DFT results

formula, space group, case, theory, remark, result
rhombohedral MgAl₁₀O₁₆, No. 160, "neutral antisite Mg on the Al sublattice (Mg_Al) (site 3 of 6), 27-site supercell, all Δμ = 0 relative to the elemental phases", LAK, -, formation enthalpy 2.91 eV
V9W, P21/m, "(010) surface, 4.2 Å film", SOGGA, doubtful: it includes the strain energy of another functional's geometry, γ_surf 2.94 J/m2